First-principles data

In₂Ga₂S₃Se (space group R3m); r2SCAN+D3(BJ); ΔEf -0.7 eV/atom